DFT results

When Ge on Si's site near the interface of SiO2 on Si0.75Ge0.25(001) strained to Si (5.8 Å into the amorphous SiO2 from interface 1, at a site bonded to 4 O, Fermi level at the VBM of Si0.75Ge0.25, against Ge and Si) is calculated with HISS (remark: one site in one model; not checked against measurements), the formation energy for a defect charge of 0 is 3.90 eV.
We ran HISS on an O vacancy defect near the interface of an amorphous SiO2 film with a β-Ga2O3(010) substrate (0.4 Å into the amorphous SiO2 from interface 1, at a site bonded to 2 Ga + 1 Si, Fermi level at the VBM of β-Ga2O3, against O2 molecules) (remark: one site in one model; not converged with the cell's size; not checked against measurements) and found that its formation energy for a defect charge of +2 is -2.69 eV and its formation energy for a defect charge of +1 is 1.79 eV.
When CH3CCHCCH2 on Al-terminated RuAl(100) with 7.4 preadsorbed Al atoms per nm² (slab area 1.07 × 10⁻¹⁴ cm² per cell) is calculated with optB88-vdW//rev-vdW-DF2 (remark: the same calculation in rev-vdW-DF2 missed its lab check on clean surfaces), the formation energy referenced to gas-phase CH4 and H2 is 4.51 eV and the ΔΔE_ads vs. clean surface (positive = weaker binding) is -0.36 eV.
We ran optB88-vdW//rev-vdW-DF2 on the CHCHCHCHCCHCH adsorbate on Rh(100) (remark: the same calculation in rev-vdW-DF2 missed its lab check) and found that its formation energy referenced to gas-phase CH4 and H2 is 5.50 eV.
When cyclo[CH2CH2CHCHCH2CHCHCH] adsorbed on Al/Cu-terminated θ-CuAl2(101) is calculated with r2SCAN+rVV10//rev-vdW-DF2 (remark: the same calculation in rev-vdW-DF2 missed its lab check), the formation energy referenced to gas-phase CH4 and H2 is 8.70 eV.
We ran RPBE//rev-vdW-DF2 on H adatom on Ir(111) precovered with 2.9 PF3 per nm² (slab area 1.03 × 10⁻¹⁴ cm² per cell) (remark: the same calculation in rev-vdW-DF2 missed its lab check on clean surfaces) and found that its ΔE_form, H2(g) reference is -0.35 eV and its ΔΔE_ads vs. clean surface (positive = weaker binding) is 0.03 eV.
We ran optB88-vdW//rev-vdW-DF2 on CH2C(CH2)N on Al/Cu-terminated η2-CuAl(001) (axis setting b < c < a) (remark: the same calculation in rev-vdW-DF2 missed its lab check) and found that its formation energy relative to CH4(g), NH3(g) and H2(g) is 1.94 eV.
When SiH3SiH2 on the Si/Ti-terminated (0001) surface of Ti5Si3 is calculated with rev-vdW-DF2 (remark: this method missed its lab check; the program warned about an electronic state), the formation energy referenced to gas-phase SiH4 and H2 is -2.50 eV.
We ran r2SCAN+rVV10//rev-vdW-DF2 on SiH3SiHSiH3 adsorbed on Ru/Si-terminated CsCl-type RuSi(110) precovered with 14.4 Si per nm² (0.97 nm² cell) (remark: the same calculation in rev-vdW-DF2 missed its lab check on clean surfaces; the surface itself rearranges) and found that its formation energy referenced to gas-phase SiH4 and H2 is -0.56 eV.
When V_Si near the interface of ZrO2 over SiO2 on Si(001) (interface 1 (upper (001) face of Si, against SiO2), 7.2 Å into the Si, site coordinated by 4 Si, EF at VBM of Si, Si reference) is calculated with HSE (remark: one site in one model; not converged with the cell's size; not checked against measurements), the formation energy for a defect charge of -2 is 5.69 eV.
We ran rev-vdW-DF2 on adsorbed CH3CH(CH3)O on Si–Ti-terminated C54-TiSi2(131) (lattice constants ordered a < b < c) (remark: this method missed its lab check) and found that its formation energy relative to CH4(g), H2O(g) and H2(g) is 0.16 eV.
When In_Al defect near the interface between amorphous Al2O3 and the amorphous In3GaZn2O8 beneath it (0.3 Å into the amorphous Al2O3 from interface 1, at a site bonded to 4 O, Fermi level at the VBM of amorphous In3GaZn2O8, against tetragonal In and fcc Al) is calculated with HSE (remark: one site in one model; a charge may be bound only by the small cell; a hybrid's energy for a metal is a doubtful reference; not checked against measurements), the formation energy for a defect charge of +1 is 3.69 eV.
We ran HISS on an As vacancy near the interface of Al2O3 on In0.5Ga0.5As(110) (5.0 Å into the In0.5Ga0.5As from interface 1, the upper (110) face of In0.5Ga0.5As against Al2O3, at a site bonded to 2 Ga + 2 In, Fermi level at the VBM of In0.5Ga0.5As, against grey As) (remark: one site in one model; includes a wider rearrangement of the stack; not checked against measurements) and found that its formation energy for a defect charge of +1 is 2.49 eV and its formation energy for a defect charge of -1 is 4.08 eV.
When amorphous In-Zn-O (In:Zn = 1:1) containing one interstitial O2 molecule (at a site beside a void where it rests at charge 0 as a triplet O2 molecule, with O bonded to Zn at 2.30 Å, In at 2.46 Å, and O bonded to Zn at 2.47 Å, Fermi level at the conduction band minimum, against O2 gas) is calculated with HSE (remark: a learned potential made the glass; not checked against measurements, and a related check on crystals missed; without dispersion; one site in one model), the energy of formation for charge state -1 is 1.37 eV.
We ran r2SCAN+rVV10//rev-vdW-DF2 on SiHF2 surface species on a Mo5Si3(110) slab with silicon termination (remark: the same calculation in rev-vdW-DF2 missed its lab check) and found that its formation energy relative to HF(g), SiH4(g) and H2(g) is -4.05 eV.
We ran optB88-vdW//rev-vdW-DF2 on CH3O on aluminum-terminated D0₂₃-structured ZrAl3(110) (remark: the same calculation in rev-vdW-DF2 missed its lab check) and found that its formation energy relative to CH4(g), H2O(g) and H2(g) is -0.77 eV.
We ran HSE06 (relaxed in HSE06) on H at an interstitial site in amorphous Ga-Sn oxide (Ga:Sn = 1:1 at. ratio) (mean over sites, Fermi level at the conduction band minimum, against ½H2) (remark: a learned potential made the glass; not checked against measurements; some of its traps are shallow in r2SCAN, and may ionise in a larger cell) and found that its energy of formation for charge state -1 is -0.01 eV.
When H interstitial in amorphous In-Ga-Mg-O (In:Ga:Mg = 1:1:1) (mean over sites, Fermi level at the conduction band minimum, against ½H2) is calculated with r²SCAN (remark: a learned potential made the glass; not checked against measurements), the energy of formation for charge state +1 is -0.42 eV and the formation energy E_f of the -1 charge state (-1 state restricted to the hydride) is 0.95 eV.
When Ga_Hf defect near the interface between amorphous HfO2 and the amorphous InGaZn4O7 beneath it (1.2 Å into the amorphous HfO2 from interface 2, at a site bonded to 6 O, Fermi level at the VBM of amorphous InGaZn4O7, against α-Ga and hcp Hf) is calculated with HISS (remark: one site in one model; not converged with the cell's size; a hybrid's energy for a metal is a doubtful reference; not checked against measurements), the formation energy for a defect charge of -1 is 8.48 eV.
We ran r²SCAN on O_i near the SiO2/4H-SiC(11-20) interface (3.5 Å into the amorphous SiO2 from interface 1, bonded to 1 O + 1 Si at charge +1, bonded to 2 Si at charge -2, Fermi level at the VBM of 4H-SiC, against O2 molecules) (remark: one site in one model; not converged with the cell's size; its depth differs with its charge; not checked against measurements) and found that its formation energy for a defect charge of -2 is 2.54 eV.
When interstitial H near the interface of pseudomorphic Ge on Si(001) (7.3 Å into the Ge from interface 1, bonded to 2 Ge at charge +1, bonded to 1 Ge at charge -1, Fermi level at the VBM of Ge, against H2 molecules) is calculated with HISS (remark: one site in one model; not checked against measurements), the formation energy for a defect charge of +1 is 1.68 eV and the formation energy for a defect charge of -1 is 2.12 eV.
When the CH2NH2 adsorbate on Pt(111) is calculated with optB88-vdW//rev-vdW-DF2 (remark: the same calculation in rev-vdW-DF2 missed its lab check), the formation energy relative to CH4(g), NH3(g) and H2(g) is 0.02 eV.
We ran HSE on Zn_i at the a-SiO2/a-InGaZnO4 interface (model no. 2) (0.7 Å into the amorphous SiO2 from interface 1, bonded to 4 O at charge +2, bonded to 4 O at charge 0, Fermi level at the VBM of amorphous InGaZnO4, against hcp Zn) (remark: one site in one model; a hybrid's energy for a metal is a doubtful reference; not checked against measurements) and found that its formation energy for a defect charge of +1 is -2.16 eV.
We ran HISS on interstitial H near the Si4O5N2/Si(001) interface (0.0 Å into a-Si4O5N2 from interface 1, 1 Si neighbours at q = +1, 1 Si neighbours at q = -1, EF = E_VBM(Si), vs. H2 molecules) (remark: one site in one model; includes a wider rearrangement of the stack; not checked against measurements) and found that its formation energy for a defect charge of +1 is -0.49 eV.